Simulation summary

crystal & system & method & remark & Arrhenius activation energy for molecular desorption (250 °C) [eV] & log10 of the first-order rate constant for molecular desorption in s⁻¹ at 150 °C & log10 of the first-order rate constant for molecular desorption in s⁻¹ at 250 °C & log10 of the first-order rate constant for molecular desorption in s⁻¹ at 350 °C \\
\hline
a-HfO₂ with an OH site density of 6.7 sites/nm² & tetraisopropoxohafnium adsorbed on a full inhibitor layer of (dimethylamino)trimethylsilane (bound by SiMe3(NMe2) + H* → SiC3H9* + C2H7N; 2.5 per nm²), 1.19 nm² of surface per supercell & transition-state theory on ωB97M-V//r2SCAN+rVV10 & not checked against measurements; crowded by its periodic images; one patch of a glass that a learned potential made; with estimated vibrations & 1.13 & 6.4 & 9.0 & 10.7 \\